Calculated properties

According to transition-state theory on ωB97M-V//r²SCAN+rVV10, H2 adsorbed on a full inhibitor layer of bis(dimethylamino)dimethylsilane (bound by SiMe2(NMe2)2 + H* → SiC4H12N* + C2H7N; 0.7 per nm²) on methylated amorphous SiO2 (a model of SiOCH), with 2.8 Si-CH3 and 1.4 OH per nm² (1.45 nm² cell, gas at 10 Pa) (remark: r2SCAN+rVV10 missed its lab check on layers' densities and losses; one patch of a glass that a learned potential made; the slab may have a lower form) has a log10 of the equilibrium fractional coverage by the intact molecule, ignoring reactions (250 °C) of -7.4.